Simulation summary

MoSTe, free-standing 2D crystal; DFT-PBE (remark: doubtful); electron affinity: 4.84 eV